Calculated properties

According to r2SCAN+rVV10, one H2O molecule in low-density amorphous SiO2 network (energetically preferred site in one glass model, centered 2.45 Å from the nearest atom of the unperturbed network, closest approach H–O at 2.06 Å, guest at rest) (remark: the glass is a bond-switching model) has a Bader charge of the molecule of 0.01 e, a longest bond length in the molecule of 0.976 Å, a largest displacement of an atom of the glass of 0.25 Å and a strain energy of the glass of 0.59 eV.

At the r2SCAN+rVV10 level, one HCl molecule in a-SiC:H with 42 at.% H (modeled as Si40C44H60) (one cell's bottleneck site, center-to-nearest-atom distance 1.82 Å in the unperturbed glass, closest contact pair H/H at 1.23 Å, evaluated at the saddle point) (remark: the glass is a bond-switching model; for the intact gas, which may also react with the glass; a lower path may be missing) shows a Bader charge of the molecule of -0.08 e, a bond length in the molecule of 1.332 Å, a largest displacement of an atom of the glass of 1.45 Å and a strain energy of the glass of 0.68 eV.

According to r2SCAN+rVV10, one H2O molecule in a-SiCN:H with 21 at.% H (modeled as Si46N32C26H28) (at one cell's bottleneck, in a ring of 4 Si, 3 C and 1 N atoms, centred 1.4 Å from the nearest atom of the undisturbed glass, closest contact H to C 1.51 Å, at the transition state) (remark: the glass is a bond-switching model; for the intact gas, which may also react with the glass; a lower path may be missing) has a Bader charge of the molecule of -0.21 e, a longest bond length in the molecule of 1.027 Å, a largest displacement of an atom of the glass of 0.90 Å and a strain energy of the glass of 2.71 eV.

At the r2SCAN+rVV10 level, one CO molecule in organosilica glass (SiCOH) with Si:CH3 = 3:1 (model composition Si30C10O55H30) (transition state with closest guest–host pair O···H at 2.41 Å, in one cell's bottleneck centred 1.69 Å from the nearest atom of the glass without the guest) (remark: the glass is a bond-switching model) shows a Bader charge of the molecule of -0.02 e, a bond length in the molecule of 1.137 Å, a largest displacement of an atom of the glass of 1.83 Å and a strain energy of the glass of 0.40 eV.

According to r2SCAN+rVV10, one CO molecule in amorphous Si4O5N2 network (TS geometry, bottleneck site of one supercell, within a ring formed by 7 Si, 3 N and 4 O atoms, centred 2.12 Å from the closest atom of the undistorted network, shortest contact C···O = 2.42 Å) (remark: a learned potential made the glass; for the intact gas, which may also react with the glass) has a Bader charge of the molecule of -0.11 e, a bond length in the molecule of 1.148 Å, a largest displacement of an atom of the glass of 0.58 Å and a strain energy of the glass of 0.83 eV.

At the r2SCAN+rVV10 level, one H2 molecule in amorphous Si28B6P4O75 (BPSG, 3 B : 2 P : 14 Si) (energetically preferred site in one glass model, centered 2.98 Å from the nearest atom of the unperturbed network, closest approach H–O at 2.73 Å, guest at rest) (remark: the glass is a bond-switching model) shows a Bader charge of the molecule of 0.00 e, a bond length in the molecule of 0.747 Å, a largest displacement of an atom of the glass of 0.02 Å and a strain energy of the glass of 0.00 eV.

According to r2SCAN+rVV10, one HCl molecule in hydrogenated amorphous silicon, with 10% H (modelled as H12Si108) (at one cell's lowest site, centred 2.2 Å from the nearest atom of the undisturbed glass, closest contact H to H 2.34 Å, at rest) (remark: a learned potential made the glass; for the intact gas, which may also react with the glass) has a Bader charge of the molecule of -0.09 e, a bond length in the molecule of 1.313 Å, a largest displacement of an atom of the glass of 0.34 Å and a strain energy of the glass of 0.13 eV.

According to r2SCAN+rVV10, one NH3 molecule in amorphous silicon oxycarbide with 9% C and no H (modelled as Si42C10O64) (at one cell's bottleneck, in a ring of 9 Si, 2 C and 7 O atoms, centred 1.57 Å from the nearest atom of the undisturbed glass, closest contact H to O 1.70 Å, at the transition state) (remark: the glass is a bond-switching model; for the intact gas, which may also react with the glass) has a Bader charge of the molecule of 0.03 e, a longest bond length in the molecule of 1.023 Å, a largest displacement of an atom of the glass of 0.89 Å and a strain energy of the glass of 2.52 eV.

According to r2SCAN+rVV10, one H2 molecule in amorphous Nb2O5 network (transition-state structure in the ring of 6 Nb and 6 O forming one cell's limiting constriction, whose centre lies 2.03 Å from the nearest atom of the undistorted network, shortest contact 2.04 Å from guest H to host O) (remark: a learned potential made the glass) has a Bader charge of the molecule of -0.01 e, a bond length in the molecule of 0.738 Å, a largest displacement of an atom of the glass of 0.28 Å and a strain energy of the glass of 0.24 eV.

According to r2SCAN+rVV10, one N2 molecule in amorphous Ta2O5 network (transition-state structure in the ring of 5 Ta and 5 O forming one cell's limiting constriction, whose centre lies 1.31 Å from the nearest atom of the undistorted network, shortest contact 2.41 Å from guest N to host O) (remark: a learned potential made the glass; bonds of the glass change) has a Bader charge of the molecule of -0.08 e, a bond length in the molecule of 1.120 Å, a largest displacement of an atom of the glass of 1.23 Å and a strain energy of the glass of 1.75 eV.

At the r2SCAN+rVV10 level, one H2 molecule in amorphous Si2N2O (at one cell's bottleneck, in a ring of 5 Si, 4 N and 1 O atoms, centred 1.87 Å from the nearest atom of the undisturbed glass, closest contact H to N 1.93 Å, at the transition state) (remark: a learned potential made the glass) shows a Bader charge of the molecule of -0.03 e, a bond length in the molecule of 0.740 Å, a largest displacement of an atom of the glass of 0.31 Å and a strain energy of the glass of 0.42 eV.

According to r2SCAN+rVV10, one CH4 molecule in a-SiBCN containing 8 at.% H (Si28B24N54C8H10 cell) (static geometry at the minimum-energy site of one simulation cell, centre 2.61 Å from the closest atom of the guest-free glass, closest contact H···H = 2.04 Å) (remark: the glass is a bond-switching model; bonds of the glass change; for the intact gas, which may also react with the glass; counted from a lower form of the glass) has a Bader charge of the molecule of -0.02 e, a longest bond length in the molecule of 1.091 Å, a largest displacement of an atom of the glass of 1.24 Å and a strain energy of the glass of 0.03 eV.

At the r2SCAN+rVV10 level, one triplet O2 molecule in amorphous organosilicate dielectric (SiCOH) averaging 0.67 methyl groups per silicon atom (simulated as Si27C18O45H54) (transition state with closest guest–host pair O···H at 2.57 Å, in one cell's bottleneck centred 1.75 Å from the nearest atom of the glass without the guest) (remark: the glass is a bond-switching model; the search can miss sites where the gas takes an electron or reacts; what the saddle joins is unconfirmed; the top is approximate, as no saddle converged) shows a Bader charge of the molecule of -0.02 e, a share of the free molecule's spin that stays on it of 0.99, a bond length in the molecule of 1.224 Å, a largest displacement of an atom of the glass of 1.12 Å and a strain energy of the glass of 0.09 eV.

According to r2SCAN+rVV10, one NO molecule in amorphous Si44N62H26 (a model of SiN:H at 20 at.% H concentration) (transition state with closest guest–host pair N···Si at 1.99 Å, in one cell's bottleneck centred 0.99 Å from the nearest atom of the glass without the guest) (remark: the glass is a bond-switching model; the search can miss sites where the gas takes an electron or reacts; for the intact gas, which may also react with the glass; the gas reacts beyond the saddle; the gas is partly an ion, which semilocal DFT favours; some of the gas's spin passes to the glass) has a Bader charge of the molecule of -0.40 e, a share of the free molecule's spin that stays on it of 0.70, a bond length in the molecule of 1.181 Å, a largest displacement of an atom of the glass of 1.61 Å and a strain energy of the glass of 2.72 eV.

According to r2SCAN+rVV10, one H2O molecule in Si32C16O48H32 supercell representing OSG (SiCOH) with one CH2 bridge per three oxygen bridges (energetically preferred site in one glass model, centered 2.22 Å from the nearest atom of the unperturbed network, closest approach H–O at 1.92 Å, guest at rest) (remark: the glass is a bond-switching model) has a Bader charge of the molecule of -0.01 e, a longest bond length in the molecule of 0.973 Å, a largest displacement of an atom of the glass of 0.11 Å and a strain energy of the glass of 0.04 eV.

According to r2SCAN+rVV10, one triplet O2 molecule in amorphous HfSiO4 network (at one cell's bottleneck, in a ring of 4 Hf, 2 Si and 6 O atoms, centred 1.99 Å from the nearest atom of the undisturbed glass, closest contact O to O 2.45 Å, at the transition state) (remark: a learned potential made the glass; the search can miss sites where the gas takes an electron or reacts) has a Bader charge of the molecule of -0.09 e, a share of the free molecule's spin that stays on it of 0.97, a bond length in the molecule of 1.230 Å, a largest displacement of an atom of the glass of 0.51 Å and a strain energy of the glass of 0.39 eV.